Within rev-vdW-DF2, hexafluorobutadiene adsorbed on Ru(0001), with a quarter layer of O in hcp hollows (2×2) (not dissociated, surface concentration 0.99E14 cm-2) (remark: at best metastable, as a reacted form is lower in r2SCAN+rVV10; a bond of the surface opens) is found to have a closest bonding distance of adsorbate C to surface Ru of 2.11 angstrom.